DFT (PBEsol) predicts that a Co$_{2}$AlSi(110) slab (No. 225) (7.9 Å film) has a work function of 4.92 eV. DFT-LDA gives a Ta$_{2}$Co$_{3}$Au$_{2}$(0001) slab (No. 166) (6.6 Å film) (remark: doubtful) a work function of 5.26 eV. HISS gives the (10-10) surface of Mg3VRh4 (R-3m) (6.2 Å film) a work function of 3.97 eV. DFT (PBEsol) gives V$_{\mathrm{Cr}}$[0] in a sheet of LiCrBr$_{4}$ (36-atom cell) a work function of 6.40 eV. r2SCAN meta-GGA predicts that an In$_{2}$AlAs$_{3}$(10$\bar{1}$0) slab (No. 164) (6.8 Å film) has a work function of 4.38 eV. r2SCAN meta-GGA predicts that the (110) surface of Hf4C3N (P4/mmm) (9.2 Å film) has a work function of 3.37 eV. BEEF-vdW gives the (001) surface of Ti5VRh6 (Immm) (12.1 Å film) a work function of 4.41 eV. DFT-LDA predicts that a ScAgGe(10$\bar{1}$0) slab (No. 189) (19.7 Å film) has a work function of 4.00 eV. r2SCAN meta-GGA predicts that a (100)-oriented film of BaMg$_{2}$Ge$_{2}$ (about 9 Å thick, with Al for the outermost Mg) has a work function of 3.29 eV. DFT (PBEsol) gives the (110) surface of Fe5O8 (C2/m) (14.3 Å film) a work function of 5.59 eV. r2SCAN meta-GGA gives the (100) surface of Hf4Se (I-42d) (16.5 Å film) a work function of 3.17 eV. OFR2 predicts that an IrCo$_{4}$Al$_{5}$(100) slab (No. 65) (8.1 Å film) has a work function of 4.87 eV.